(111)-oriented silicon with H termination (1 H per surface Si), reaction Si-H* + AlMe3 → Si-AlMe2* + CH4 (ligand exchange on a hydrogen-ended surface), 1.15 nm² cell / transition-state theory on RPBE//r²SCAN+rVV10 (remark: not checked against measurements) / log10 of the reaction rate per free site (s⁻¹) from the gas phase at 1 Torr and 100 °C -18.5 / log10 of the reaction rate per free site (s⁻¹) from the gas phase at 1 Torr and 200 °C -14.6 / log10 of the reaction rate per free site (s⁻¹) from the gas phase at 1 Torr and 300 °C -12.0 / log10 of the reaction rate per free site (s⁻¹) from the gas phase at 1 Torr and 400 °C -10.1
α-cristobalite SiO2(101) surface with 4.9 single silanols/nm², etch step (*O)3Si(CF3) + H2O(g) → (*O)3Si(OH) + CHF3(g) (H2O replacing CF3), 1.63 nm² cell / transition-state theory on rev-vdW-DF2//r²SCAN+rVV10 (remark: r2SCAN+rVV10 missed its lab check on barriers; a higher saddle may lie on the way) / log10 of the reaction rate per free site in s⁻¹ from the gas phase at 1 Torr and 25 °C -14.9 / log10 of the reaction rate per free site in s⁻¹ from the gas phase at 1 Torr and 250 °C -7.8 / log10 of the reaction rate per free site in s⁻¹ from the gas phase at 1 Torr and 600 °C -3.9 / log10 k (k in s⁻¹, reaction from the adsorbed state, 25 °C) -12.5 / log10 k (k in s⁻¹, reaction from the adsorbed state, 250 °C) -2.2 / log10 k (k in s⁻¹, reaction from the adsorbed state, 600 °C) 3.3